Simulation summary

AgAuCu4 (space group C2/m), -1.5% uniaxial deformation along [010] by EAM (force field) → mean atomic volume 14 Å^3/atom
C12H16CdN2Te8 (space group C2/m) by HSE06+D3(BJ) (remark: doubtful: it includes the strain energy of another functional's geometry) → formation energy from the elements 0.2 eV per atom
CaSc2In4 (space group I4/mmm) by PET-OMat-S (machine-learned potential) → frequency of the lowest Γ-point optical mode (negative values denote imaginary frequencies) 67.58 cm-1
GdPt3Ge (space group P4mm) by HISS → total magnetic moment per atom 1.4 Bohr magnetons per atom